{"compound": "PbY2ZrO6", "space_group": "C2", "method": "DFT (r2SCAN)", "volume per atom [A^3/atom]": 14.2}
{"compound": "Ag2IrWO6", "space_group": "R3", "method": "DFT (r2SCAN)", "largest site-resolved magnetic moment [μB]": 0.52, "Js [T]": 0.11, "magnitude of the spin polarisation P at the Fermi energy [%]": 24, "min(E_non-FM) − EFM [meV per magnetic atom]": 10}